Computed values

Within PBEsol ΔSCF on r2SCAN+rVV10 geometries, a surface N atom (bonded to H and 2 Si; donating an H bond to O; 0.3 Å below the adsorbate-free surface's top heavy atom) beside reacted acetylacetone (enol) (split into C5H7O2 (on N and Si) and H (on N)) on bare (0001)-oriented β-Si3N4 surface (adsorbed at a surface density of 0.67 × 10¹⁴ per cm²) (remark: its lab check passed, but had no case like this; the surface is metastable, as it has a lower form; other products may be lower) is found to have a N 1s BE (vs. E_vac of the adsorbate-free surface, one-point calibration to experiment) of 403.23 eV and a XPS chemical shift of N 1s from the substrate component of 0.42 eV.

An N atom (in C12H31MoN4; bonded to C and Mo; accepting an H bond from O; one of 2 alike) of reacted Mo(NtBu)2(NMe2)2 (turned into C12H31MoN4 (with H from the slab, on O)) on amorphous SiO2 with a surface OH density of 4.1 nm⁻² (adsorbed at a surface density of 0.34 × 10¹⁴ per cm²) was studied in r2SCAN ΔSCF on r2SCAN+rVV10 geometries (remark: its lab check passed, but had no case like this; one small patch, and a learned potential made the glass; the surface is metastable, as it has a lower form; other products may be lower), where its N 1s BE (vs. E_vac of the adsorbate-free surface, one-point calibration to experiment) equals 402.28 eV.